Simulation summary

Compound & Functional & Theoretical minimum direct band gap [eV] \\
\hline
beta-KrF₂ & HSE06 & 5.04 \\